HSE06 gives Ta in an interstitial position in monoclinic HfO2 (μ_tot(q = +5) = 0 μB, μ_tot(q = +4) = 1 μB) (remark: the same atoms are lower as another defect; an unsure charge correction; the host also self-traps holes; such energies were too low in their lab check) a vertical emission energy if radiative (hole capture at charge +4) of 1.28 eV and a vertical photoionization energy (hole release from charge +5) of 3.16 eV.